orthorhombic ordered WSi$_{1.5}$Ge$_{0.5}$ (space group Amm2, #38) was studied in MACE-MPA-0 (machine-learned potential) (remark: without LO-TO splitting), where its highest zone-center phonon frequency equals 389 cm-1.

Within DFT-LDA, monoclinic Cl$_8$HfSn (space group P2, #3) (remark: doubtful) is found to have a mean electron effective mass of 3.59 m_e.

Within GGA-PBE, a (001) slab of orthorhombic NiPd (space group Pmmn, #59) (21.6 Å slab) is found to have a surface energy of 1.6 J/m2.

Within r²SCAN+rVV10, a neutral vacancy on the arsenic sublattice (V$_{\mathrm{As}}$) (site 1 of 6) in monoclinic Al$_2$As$_3$Ga (space group Cm, #8) (supercell of 36 atoms) (remark: doubtful) is found to have a net spin moment of the cell of 0.445 μB and a largest spin moment on one atom of 0.070 μB.

A (001) slab of NaCl-type CHf (13.9 Å slab) was studied in PW91, where its density of states within about 0.2 eV of the Fermi level equals 0.129 states/eV per atom.

Within GGA-PBEsol, a thin film exposing the (110) face of NiRuSi$_2$ (≈8 Å thick, Ru → V substitution at the outermost Ru sites) is found to have a mean distance to the nearest neighbour of 2.404 Å, a height between the outermost atoms of 6.282 Å and a distance from a replaced site to the nearest atom of the rest of the film of 2.488 Å.

Within GGA-PBE, a (010) slab of orthorhombic O$_2$Si (space group Pna2$_1$, #33) (14.3 Å slab) is found to have an electron affinity of 4.3 eV. As measured, O2Si (amorphous) has an electron affinity of 0.9 eV (298 K).

Within HSE06+D4, the (11-20) surface of 15R-ZnS (space group R3m) (3.8 Å film) is found to have an electron affinity of 2.7 eV. When ZnS (cubic, F-43m) is measured, the electron affinity is 3.9 eV (298 K).